Calculated properties

crystal & space group & system & method & remark & result \\
\hline
rhombohedral BaB$_{2}$S$_{4}$ & No. 148 & - & HSE06 & - & calculated E$_{g}$ 3.9 eV \\
monoclinic Tl$_{2}$CaUTe$_{4}$ & No. 10 & - & r²SCAN+rVV10 & - & mean atomic volume 35 A^3/atom \\
triclinic CdICl$_{2}$ & No. 2 & - & r²SCAN+rVV10 & - & m$_{h}$* (DOS) 2.8 m₀; 300 K effective density of valence-band states N$_{V}$ 1.1e+20 per cm³; energy separation between the two highest valence bands 0.59 eV \\
monoclinic RbFeZrSe$_{3}$ & No. 11 & - & r²SCAN+rVV10 & - & heat of formation -1.3 eV atom⁻¹ \\
monoclinic Ca$_{3}$HoSb$_{3}$ & No. 9 & - & r²SCAN+rVV10 & 4f levels left out & distance to the convex hull 0.0 meV/atom; volumetric mass density 5.29 g/cm³; E$_{form}$ (SOC) -1.282 eV atom⁻¹ \\
triclinic ErPSe$_{4}$ & No. 2 & - & r²SCAN+rVV10 & - & heat of formation -1.0 eV atom⁻¹ \\
tetragonal Cs$_{4}$HSeBr & No. 107 & - & r²SCAN + spin-orbit coupling & - & spin-splitting energy ΔE (VB) 0.00 meV; conduction-band spin splitting 0.00 meV \\
hexagonal Y$_{3}$RhGa$_{3}$Ge$_{2}$ & No. 189 & - & r²SCAN & - & avg. Bader charge (Y) 1.61 e; avg. Bader charge (Rh) -1.33 e; avg. Bader charge (Ga) -0.12 e; avg. Bader charge (Ge) -1.57 e \\
K3HoTm2S6 & C2/m & - & r²SCAN+rVV10 & - & shortest Tm–S bond length 2.71 angstrom; shortest Ho–S bond length 2.73 angstrom; shortest K–S bond length 3.14 angstrom \\
Cs₂NaAlCl₆ & Fm3̄m & - & r²SCAN & - & r2SCAN band gap before spin-orbit correction 4.92 eV \\
rhombohedral La$_{2}$PtP & No. 166 & - & r²SCAN+rVV10 & - & shortest La–P bond length 3.00 angstrom; shortest La–Pt bond length 3.01 angstrom \\
orthorhombic MnAuZn$_{3}$ & No. 63 & - & r²SCAN & - & manganese 3d density of states at the Fermi energy per eV per manganese atom 0.56; gold 5d density of states at the Fermi energy per eV per gold atom 0.085; zinc 3d density of states at the Fermi energy per eV per zinc atom 0.008 \\
monoclinic KLiMnBr$_{4}$ & No. 11 & - & r²SCAN+U+rVV10 & - & average Bader volume of K 22.4 Å³; average Bader volume of Li 3.9 Å³; average Bader volume of Mn 14.7 Å³; average Bader volume of Br 40.9 Å³ \\
monoclinic NpS$_{2}$Br$_{2}$ & No. 12 & Mössbauer hyperfine parameters of 237Np & r²SCAN+rVV10 & - & Np isomer shift relative to NpAl$_{2}$ 6 mm/s \\
orthorhombic Eu(OH)At & No. 62 & - & r²SCAN shifted to the HSE06 gap & - & n (E ∥ a, λ = 589 nm) 2.12; n (E ∥ b, λ = 589 nm) 2.16; real part of the refractive index for E ∥ c at 589 nm 2.10 \\
tetragonal Mg$_{4}$AuIn$_{3}$ & No. 123 & - & r²SCAN & - & imaginary part of the interband dielectric function at 3 eV 8.2; imaginary part of the interband dielectric function at 5 eV 2.4 \\